When RbAlGe₂Te₆ (P1, triclinic) is calculated with HSE06 hybrid DFT, the calculated minimum direct band gap is 1.74 eV.
When Rb7CaLu6F27 (R3) is calculated with r2SCAN meta-GGA, the heat of formation is -3.85 eV/atom.